DD-PBE0 on HSE06 geometries gives the complex formed by Fe substituting for Ga and the Ga vacancy in gallium nitride (GaN) (charge -2, spin 3, about C1 symmetry, nucleus: Ga with 4 N at 1.92 to 1.96 Å, 5.54 Å from the atom with the most spin) a nuclear quadrupole coupling constant (NQCC) of gallium-69 of 14.0 MHz and a Voronoi spin population of the atom of -0.005 electrons. r2SCAN+rVV10+SOC gives an adatom of Hf on free-standing monolayer 2H-MoTe2 (remark: such values missed their lab check) an E(2+/+) - E_VBM of -0.55 eV, an E_CBM - E(2+/+) of 1.59 eV and a vacuum-referenced (+2/+1) charge transition level of -5.50 eV. one-shot HSE06 on r2SCAN+rVV10 orbitals and geometries gives a theta-Al2O3 (001) slab model (space group C2/m, 6 cation layers, no substrate) (indexing cell: 11.8 × 2.9 × 5.6 Å, adsorbates: none) (remark: this method missed its lab check; it may have no barrier to the lower form; only metastable; the k-mesh can miss a band edge) a bulk-referenced ionization potential (average of the two surfaces) of 9.00 eV. r2SCAN+rVV10 with HSE06 band edges predicts that Sn substituting for Se in As2Se3 (C2/m) (at the 4i position with 3 As nearest neighbours, average bond length 2.64 Å, with elemental reservoirs) (remark: not checked against measurements) has a formation energy for EF in the middle of the band gap of 1.11 eV and an energetically most favorable charge state, Fermi level halfway between VBM and CBM of 0.00 e. transition-state theory on r2SCAN+rVV10 gives the reaction H2 → H* + H* (with one H going to the surface's N) on bare tetragonal W2N(001), of the β-Mo2N type (in-plane cell area 1.46 nm², pressure of the gas 10 Pa) (remark: this method missed its lab check on barriers; the adsorbed molecule has a nearly broken bond; the product can fall back, so it assumes a further step that takes 1 s; the slab has a lower form; with estimated vibrations) a common logarithm of the net per-site reaction rate in s⁻¹ at 150 °C, competition from other reactions ignored of -6.4, a common logarithm of the net per-site reaction rate in s⁻¹ at 250 °C, competition from other reactions ignored of -7.2, a common logarithm of the net per-site reaction rate in s⁻¹ at 350 °C, competition from other reactions ignored of -7.7 and a common logarithm of the net per-site reaction rate in s⁻¹ at 450 °C, competition from other reactions ignored of -8.1. DFT-r2SCAN gives an O atom (bonded to 2 In and 1 Ga; 3.21 Å from the defect) at interstitial H (charge +1; as a hydroxyl; nearest metals In at 2.7 Å, In at 2.8 Å, Zn at 2.9 Å, In at 3.2 Å and In at 3.6 Å) in amorphous InGaZnO4 of low density (4.75 g/cm³) (remark: not checked against measurements; a learned potential made the glass; includes a lasting rearrangement of the glass; without the cell's charged background, about 0.2 eV higher per unit of positive charge; with the core hole its sign may differ) an initial-state O 1s core-level shift (CLS) from the mean O binding energy in the defect-free film of -0.01 eV and an O 1s binding energy shift in the initial-state approximation, relative to the same atom without the defect of 0.09 eV. rev-vdW-DF2 predicts that a (1 0 0) slab of molybdenum silicide (Mo5Si3) (I4/mcm) (outer planes as cut: Mo2Si2/Mo2/Si2/Mo2 at depths of 0.0/0.7/1.6/2.2 Å, axes: 9.7 × 9.7 × 4.9 Å) (remark: not checked against measurements) has a workfunction of 5.00 eV. RPBE//rev-vdW-DF2 predicts that the bond-breaking step that turns adsorbed Rh(CH2CHCH2)3 into adsorbed Rh(CH2CHCH2)2(CH2CHCH) plus hydrogen adatom on Al/Rh-terminated RhAl(110) (remark: the barrier may be too low, as DFT didn't follow the whole path; the reactant is unbound in this method, so this means little) has a transition-state energy relative to the adsorbed reactant of 0.71 eV. DFT (LDA) gives rock salt-type GaN:Zn,Ta (8.33% Zn, 4.17% Ta, relative to all cations) (zero stress, one Ga42Zn4Ta2N48 special quasirandom structure (SQS)) (remark: not checked against measurements) a lattice constant a of 4.206 Å. ωB97X-D3(BJ) gives gaseous Ni(CO)3(py)⁻ (doublet, anion of: tricarbonyl(pyridine)nickel) a maximum Hirshfeld spin population on a single CO ligand of 0.00 and a Hirshfeld spin population on the pyridine ligand of 0.98. scalar-relativistic CCSD(T) gives a pair of neutral P and Cu atoms in vacuum (lowest-lying state found, central collision (b = 0), energy in the centre-of-mass frame) (remark: not checked against measurements) a minimum approach distance at an energy of 1000 eV of 0.4704 Å and a minimum approach distance at an energy of 3000 eV of 0.3154 Å. DD-r2SCAN + one-dimensional multiphonon theory with HSE06 coupling gives vanadium substituting for Si in beta-Si3N4 (P63/m) (spin magnetic moments of 0 and 1 μB in charge states +1 and 0, respectively) (remark: depends on where the coupling is taken; such values missed their lab check badly, and real capture can be far faster) a hole capture cross section by direct multiphonon emission at 300 K for the defect in charge state 0 of 9.2e-20 cm². transition-state theory on r2SCAN+rVV10 (no better than guessing on published processes) predicts that the initial uptake of (cyclopentadienyl)tris(dimethylamido)hafnium after the inhibitor ethanethiol (100 Pa; a layer with a one-molecule gap in each cell wherever it stays) on bare Cu(111) versus amorphous SiO2 with 4.1 OH per nm² (precursor at 10 Pa) (remark: this method missed its lab check on sticking probabilities; first steps on ideal surfaces, not a film's selectivity; one patch of a glass that a learned potential made; the slab has a lower form; this approach missed its lab check on selectivity) has a log10 of the Cu(111)/SiO2 uptake rate ratio at 150 °C of -15.7. rev-vdW-DF2 on r2SCAN+rVV10 geometries gives Hf single atom + V_S(top) in free-standing 1T-SnS2 monolayer (remark: not checked against measurements; may not be converged; a trap on the path costs more to leave; from below, a trap on the path costs more to leave; the highest hop lies on one face, not in the crossing) an out-of-plane diffusion barrier across the sheet from the top side, from the landing site of 0.54 eV and an out-of-plane diffusion barrier across the sheet from the bottom side, from the landing site of 1.48 eV. ωB97M-V/C-PCM//B3LYP-D4 predicts that the aqueous cleavage of the Si-Cl bond of Si(SiH3)3-Cl (a cluster model of silicon after a halogen's etch) by water (helped by F⁻) (microsolvated by 3 additional H2O, c(etchant) = 1 mol/L, direct path without an adduct) (remark: this method missed its lab check; rough, as its top isn't a saddle) has a ΔG‡ at 25 °C (maximum rise in G from the reactants or any prior on- or off-path minimum) of 71.5 kJ mol⁻¹ and a log10 k (Eyring, per bond, k in s⁻¹, 25 °C, 1 M etchant) of 0.3. PBEsol on r2SCAN geometries predicts that the neutral C vacancy in zirconium carbide (ZrC) (Fm-3m) (remark: not checked against measurements) has an E_form vs. diamond of 0.97 eV.